baddeleyite-type HfO$_2$, iridium interstitial (Ir$_\text{i}$), spin state with total moment 0 μB for defect charge +3 and 1 μB for defect charge +2
functional: DD-r²SCAN
remark: a lower electronic state was found; such values missed their lab check
vertical emission energy if radiative (electron capture at charge +3): 1.69 eV
vertical photoionization energy (electron release from charge +2): 6.33 eV